Calculated properties

compound & symmetry & method & result \\
\hline
Hf1 U2 & P6/mmm & DFT (r2SCAN) & formation energy from the elements 0.08 eV atom⁻¹ \\
RbBiF6 & Fm-3m & r2SCAN, harmonic & lowest zone-centre optical mode frequency calculated with r2SCAN (negative if imaginary) -4 1/cm; highest q = 0 phonon frequency from the analytic part of the r2SCAN dynamical matrix 564 1/cm; lowest r2SCAN vibrational frequency among modes that double the unit cell (negative for an imaginary mode) 3 1/cm; phonon cutoff frequency from r2SCAN 583 1/cm \\